Compound  Space group  System  Functional  Remark  Result  experiment
SSeTe2W2  P3m1  V_W× defect (next to 3 S and 3 Te), 24-atom supercell  r2SCAN+rVV10  -  average outward breathing displacement of the defect's nearest neighbours 0.003 Å; maximum displacement of a host atom from its unrelaxed position 0.345 Å  -
ordered MoS1.5Se0.5  P2/m  two-dimensional (2D) nanosheet, 1L  HSE06@PBE  doubtful  CBM depth below vacuum 3.42 eV  -
Nb2AsP  Imm2  -  DFT-LDA  -  bulk modulus K 199 GPa  -
C3In6S2Te  Cm  -  revPBE+D3(BJ)  -  E_f 0.32 eV/atom  -
HfO4Si  I-4m2  B_Si defect, (001) biaxial strain ε∥ = +1% (ordered-cell indexing), 1 of 4 sublattice sites  AM05  -  calculated width of the largest electronic gap close to EF 4.781 eV; calculated HOMO-LUMO gap 0.000 eV  undoped HfO4Si (amorphous): band gap = 6.0 eV
TaNSe  P21/c  -  DFT-LDA  -  D(E) averaged from about 0.4 eV below to about 0.4 eV above EF 0.146 states/eV per atom  -
zinc-blende AlSb  -  Zn_Al defect, substituted fraction x = 1/16  DFT (PBEsol)  -  substitution energy 0.52 eV  -
FeGa3O6  R3  -  PET-OMat-S (machine-learned potential)  -  atomic volume 10.2 Å³ per atom  -
ordered Sc0.5In0.5N  R-3m  -  MACE-MPA-0+D3(BJ) (machine-learned potential)  -  E_f -0.97 eV/atom  -
Li2MnN2  P-3m1  C_N defect, doped with 12.5% carbon  DFT-LDA  -  calculated HOMO-LUMO gap 0.000 eV  -
Al3PSb2  I-4m2  (100) face, 4.2 Å thick film  PET-OMAD-S (machine-learned potential)  -  surface energy 0.60 J/m2  -
BN  P-6m2  two-dimensional (2D) nanosheet, 4-layer stack  PW91  doubtful  conduction-band effective mass 0.53 m0  -
AlAsGa2Sb2  Imm2  (100) face, 6.4 Å thick film  r2SCAN meta-GGA  -  mean NN distance 2.559 Å; geometric slab thickness excluding atomic radii 4.876 Å; shortest nearest-neighbor distance 2.447 Å  -
LuO4Ta  P2/c  La_Lu defect, substituted fraction x = 1/4  DFT (PBE)  doubtful: this method may have relaxed the cell to another structure than the given one  lattice parameter a 5.097 Å; lattice parameter b 5.696 Å; unit-cell edge length c 5.320 Å; average bond length at the dopant site (6 nearest neighbors) 2.414 Å; ΔV/V (per-atom volumes) 1.948 %  -
C2MgO6Sr  Pmc2_1  -  DFT (PBE)  -  E_f -2.11 eV/atom  -
Al2Mg  P-3m1  -  DFT-LDA  -  D(E) averaged from about 0.2 eV below to about 0.2 eV above EF 0.362 states/eV per atom; ⟨vF⟩ 11.59 10⁵ m/s  -
Mo3S4Se2  Cm  sheet, 1 layer  PBE+D3(BJ)  -  cleavage energy 0.51 J/m2  -
Ru3TaTi2  Cmmm  -  PW91  doubtful  D(E) averaged from about 0.4 eV below to about 0.4 eV above EF 0.589 states/eV per atom  -
NbMo2TaS8  P-6m2  neutral Ta-on-Mo antisite, 36-atom cell  DFT-LDA  doubtful  D(E) averaged from about 0.4 eV below to about 0.4 eV above EF 0.429 states/eV per atom  -
GeHfSi3Ti3  Pm  Zr_Ti defect (site 3 of 3), substituted fraction x = 1/12  DFT (PBE)  -  substitution energy -0.29 eV  -
Ca4Bi2O  I4/mmm  (100) surface, 9.4 Å film  DFT (PBEsol)  -  CBM depth below vacuum 2.81 eV  -
FeCo4  C2/m  -  DFT (PBEsol)  -  calculated band gap Eg 0.00 eV  -
PdSbSc  Imm2  Sb_Sc× defect, biaxial ε∥ = +0.75%, (110) plane in the ordered lattice's basis, cell size 24 atoms, μi at pure-element values  PET-OMat-S (machine-learned potential)  -  formation enthalpy 3.09 eV  -
Al4CuRu  I422  (100) face, 11.9 Å thick film  DFT (PBE)  -  work function φ 4.24 eV  -
As2Se3  P2_1/c  two-dimensional (2D) nanosheet, 2-layer stack  HSE06 hybrid DFT  -  CBM depth below vacuum 3.77 eV  -
ordered Ta0.5Nb0.5N  P-6  -  DFT (PBE)  -  D(E) averaged from about 0.4 eV below to about 0.4 eV above EF 0.129 states/eV per atom  -
TiGa3  Pm-3m  (111) surface, 9.1 Å film  PET-OMat-S (machine-learned potential)  -  surface energy 0.56 J/m2  -
BiGe2SbSe4Te  Cm  -  HSE06 hybrid DFT  doubtful: it includes the strain energy of another functional's geometry  mixing energy relative to Ge2BiSbTe5 and Ge2BiSbSe5 in the Cm structure 11.16 meV per atom  -
N3SiZr4  P2/m  -  AM05  -  D(E) averaged from about 0.4 eV below to about 0.4 eV above EF 0.397 states/eV per atom  -
chalcopyrite AgGaSe2  I-42d  (110) face, 6.3 Å thick film  DFT (PBEsol)  doubtful  shortest nearest-neighbor distance 2.314 Å  -
CeH4La  R-3m  Ce_La× defect, 24-atom cell, μi = μi(pure element)  DFT (PBEsol)  -  formation enthalpy 0.50 eV  -
PdNi3  P4/mmm  Ag substituting for Pd, 25% Ag  r2SCAN meta-GGA  -  D(E) averaged from about 0.4 eV below to about 0.4 eV above EF 1.208 states/eV per atom; total spin moment per cell 9.735 Bohr magnetons; max. atomic spin moment ms 0.829 Bohr magnetons  -